Calculated properties

At the r2SCAN+rVV10 level, GaS2 [C222] shows a calculated least direct gap of 0.53 eV.

According to DFT (r2SCAN), W5V2Si8 [Cmme] (ISPIN = 1) has a density of 9.90 g/cm³, a cohesive energy of 5.90 eV/atom and a states at Fermi level of 0.444 per eV per atom.

At the r2SCAN+U level, RuCrNi2O6 [R-3] shows a magnetic moment of 0.4 μB/atom.

At the r2SCAN+rVV10 level, Mg5Se3S2 [Cmc21] shows a formation energy of -1.5 eV/atom.

According to DFT (r2SCAN), Ca2CoSn5 [I-42d] has a formation energy of -0.2 eV/atom.

At the DFT (r2SCAN) level, NbAl3O6 [R-3] shows a formation energy of -3.1 eV/atom.

At the r2SCAN+rVV10 level, Sn3O5 [Pbca] shows a formation energy of -1.8 eV/atom.

According to r2SCAN+U, MnFeSbO6 [P21/c] has a bulk modulus of 202 GPa.